DFT results

According to SevenNet-0+D3(BJ) (machine-learned potential), krypton (Kr) (P6$_3$/mmc, hexagonal) has a lowest q = 0 optical phonon frequency ν$_{opt}$ (minus sign if imaginary) of 28.99 1/cm. At the MACE-MPA-0 (machine-learned potential) level, BaGa$_2$B$_2$Se$_7$ (R32, rhombohedral) shows a lowest q = 0 optical phonon frequency ν$_{opt}$ (minus sign if imaginary) of -86.37 1/cm.